Computed values

r2SCAN meta-GGA gives C on N's site in wurtzite InN (space group P63mc) (neutral, 1 unpaired electron) (remark: rough, as its electronic state depends on the k-points) an off-centre shift of carbon relative to the lattice site of 0.02 Å.